Q: What does DFT (LDA) give for a 2D slab of SnZnSe2 (remark: doubtful)?
A: The conduction band minimum below the vacuum level is 4.4 eV.

Q: What does PBE0@PBE give for a 2D slab of WMoO6 (isotropic in-plane strain of +2%) (remark: doubtful)?
A: The conduction band minimum below the vacuum level is 6.5 eV.

Q: What does DFT-PBEsol give for a 2D slab of B2NSb (isotropic in-plane strain of +0.75%)?
A: The conduction band minimum below the vacuum level is 4.4 eV.

Q: What does DFT-r2SCAN give for a sheet of InF?
A: The conduction band minimum below the vacuum level is 2.9 eV.

Q: What does DFT-PBEsol give for a 2D slab of BiSbS3?
A: The conduction band minimum below the vacuum level is 5.2 eV.

Q: What does DFT-PBEsol give for a 2D slab of WMoS3Te (isotropic in-plane strain of +3.2%) (remark: doubtful)?
A: The conduction band minimum below the vacuum level is 4.8 eV.

Task: estimate the DFT-PBEsol result for a 2D slab of Pt3S2Te2Se2 (isotropic in-plane strain of +2%).
Answer: conduction band minimum below the vacuum level 4.3 eV

Task: estimate the MS0 result for a 2D slab of TiSn3Se8 (uniaxial strain of -0.75% in the sheet plane, transverse to the shortest primitive vector).
Answer: conduction band minimum below the vacuum level 5.7 eV